Task: estimate the LAK ΔSCF on r2SCAN geometries result for an In atom (with a share of the trapped electrons; neighbours O at 2.13, 2.23 and 2.30 Å; nearest metal Zn at 2.82 Å; 4.48 Å from the defect) at interstitial H (charge -1; as a hydroxyl; nearest metals Zn at 2.3 Å, Zn at 2.4 Å, Ga at 3.0 Å, In at 3.0 Å and Zn at 3.0 Å) in amorphous InGaZnO4 of low density (5.53 g/cm³) (remark: not checked against measurements; a learned potential made the glass; metals trap two of the electrons, and in HSE06 such forms are almost never as stable as charge +1; includes a lasting rearrangement of the glass; without the cell's charged background, about 0.2 eV higher per unit of positive charge).
Answer: E$_{B}$(In 3d) − ⟨E$_{B}$(In 3d, defect-free film)⟩ -0.41 eV